Calculated properties

At the DFT (r2SCAN) level, tetragonal LaAl<sub>12</sub> (I4/mmm) shows a second-order elastic constant C<sub>11</sub> of 150 GPa, a second-order elastic constant C<sub>12</sub> of 51.7 GPa, a second-order elastic constant C<sub>13</sub> of 55.6 GPa, a second-order elastic constant C<sub>33</sub> of 125 GPa, a second-order elastic constant C<sub>44</sub> of 37.2 GPa and a second-order elastic constant C<sub>66</sub> of 21.6 GPa.
According to DFT (r2SCAN), MgGa2Bi (P4/mmm) has a number of electrons in occupied 4s states per Ga atom of 1.5, a centre of gravity of the occupied Ga 4s states with respect to the Fermi energy of -5.23 eV, a number of electrons in occupied 4p states per Ga atom of 1.9, a centre of gravity of the occupied Ga 4p states with respect to the Fermi energy of -3.72 eV, a number of electrons in occupied 6s states per Bi atom of 1.8 and a centre of gravity of the occupied Bi 6s states with respect to the Fermi energy of -10.99 eV.
At the DFT (r2SCAN) level, Ho8Rh5C12 (C2/m) shows a nearest-neighbour spacing d(C–C) of 1.29 Å, a minimum rhodium–carbon bond distance d<sub>min</sub> of 1.95 Å and a minimum holmium–carbon bond distance d<sub>min</sub> of 2.33 Å.
At the DFT (r2SCAN) level, rhombohedral Nb<sub>2</sub>Fe<sub>3</sub>Zn (R-3m) shows a ΔH<sub>f</sub> of -0.05 eV/atom.
At the DFT (r2SCAN) level, orthorhombic Sr<sub>2</sub>Ca<sub>5</sub>Al<sub>2</sub> (Cmce) shows a nearest-neighbour spacing d(Al–Al) of 2.62 Å, a minimum calcium–aluminum bond distance d<sub>min</sub> of 3.22 Å and a minimum strontium–calcium bond distance d<sub>min</sub> of 4.15 Å.
According to r2SCAN with spin–orbit coupling, C24H36N2O4S2 (P-1) has a r²SCAN energy gap with spin-orbit interaction of 3.87 eV.
According to DFT (r2SCAN), ScCu3 (Pmmn) has a plasma energy ħω_p of 4.83 eV, a Fermi-surface rms average of v<sub>F</sub> of 5.45 ×10⁵ m/s, a product of electrical resistivity ρ and carrier mean free path λ of 12.2 ×10⁻¹⁶ Ω m², a minimum plasma energy ħω_p of 3.83 eV, a largest principal value of ω<sub>p</sub> of 5.40 eV and a product of resistivity and electron mean free path along the most favourable axis of 9.63 ×10⁻¹⁶ Ω m².
At the r2SCAN+rVV10 shifted to the HSE06 gap level, monoclinic Cs<sub>4</sub>ZrO<sub>4</sub> (P2<sub>1</sub>/c) shows an optical absorption edge at 1 μm⁻¹ (direct transitions only) of 4.93 eV, a calculated absorption onset energy minus bandgap of 0.60 eV, an optical absorption edge at 10 μm⁻¹ (direct transitions only) of 5.51 eV, a direct absorption coefficient at 589 nm of 0.00 per μm and a theoretical maximum power conversion efficiency of a 0.5 μm thick solar cell from direct absorption of 0.0 %.